Formula, Symmetry, System, Method, Density of states within about 0.4 eV of the Fermi level [states/eV per atom]
Ba2CuO2F2, "I4/mmm, tetragonal", "neutral Ba on the Cu site (Ba_Cu), 35 atoms per supercell", PBEsol, 0.089
Ca3RhZn3, P-1, "Al substituting for Zn (3-fold site), 1 in 12", PBEsol, 0.616